InAlP2 (P-4m2) doped with silicon to 6.8×10²⁰ cm⁻³ (6.25% of the aluminum sites), ordered alloy, periodic array of neutral dopants, at the undoped r2SCAN lattice, no spin-orbit coupling; LAK on r2SCAN geometries (remark: not checked against measurements); energy of the conduction valley at 0.21 of the way from Γ to Z relative to the band edge in the undoped host: 0.137 eV; doping-induced change in the energy of the conduction valley at 0.21 of the way along Γ→Z relative to the CBM: -0.054 eV; ER − Ec in the undoped host: 0.323 eV; doping-induced change in the R conduction-valley energy relative to the CBM: -0.019 eV